DFT results

ordered Ta0.5Nb2.5Ru (space group I4/mmm) by r2SCAN -> lowest optical phonon at the zone centre (negative if imaginary) 122.5 cm⁻¹
RuOI2 (space group Immm) by HSE12s -> calculated band gap 0.00 eV
TaMo8 (space group I4/mmm), +2.25% [001]/[100] shear strain by HSE12 -> calculated band gap 0.00 eV
TaTiGe2Si2 (space group Amm2) by r2SCAN+SOC -> density of states within about 0.2 eV of the Fermi level 0.479 states/eV per atom
Cs2RbRhF6 (space group R-3) by PBEsol -> elastic Debye temperature 162.9 K
LaYCN2O2 (space group P3m1), at 10 GPa by HSE06 -> calculated band gap 5.21 eV
CaP2O6 (space group C2/m) by DD-RSH-CAM+SOC -> calculated smallest direct gap 9.771 eV
Sr2Ir3Rh (space group R-3m) by vdW-DF-cx -> density of states within about 0.2 eV of the Fermi level 1.028 states/eV per atom
NiAs2 (space group C2/c) by PBEsol -> calculated band gap 0.17 eV; vs measured: NiAs2 (β, rammelsbergite, marcasite type, Pnnm): band gap 0.05 eV (ceramic, thermal gap, approximate, from data at 400-500 K, resistivity vs temperature)
YAsO2F2 (space group P-4m2) by optB88-vdW -> volume 13.1 Å³/atom
Au3TaSe2Te2 (space group Cmm2) by PET-MAD-S 1.6 (machine-learned potential) -> lowest optical phonon at the zone centre (negative if imaginary) 28.19 cm⁻¹, mean lattice thermal conductivity at 300 K 1.042 W/(m K), mean lattice thermal conductivity at 300 K with a single isotope of each element 1.045 W/(m K)
Mg2CdZnO4 (space group P-4m2), +1% biaxial strain in the (001) plane by LDA -> energy relative to the unstrained cell 0.469 meV/atom, mean in-plane stress, positive in tension 0.592 GPa
SrAuCuSi2 (space group I-4m2), +0.8% uniaxial strain along [001] by HSE06 -> calculated band gap 0.00 eV
TlAlPAs (space group R3m) by PBEsol -> volume 24.9 Å³/atom
AgAuN4Te2 (space group P-1) by r2SCAN+D3(BJ) (remark: doubtful: the cell and its end members may not have kept one structure) -> energy of mixing from AuN2Te and AgN2Te in the P-1 structure 19.17 meV/atom
chalcopyrite CuGaSe2 (space group I-42d), -0.8% uniaxial strain along [100] by DD-RSH-CAM -> calculated band gap 1.79 eV; vs measured: unstrained CuGaSe2 (chalcopyrite, I-42d): band gap 1.68 eV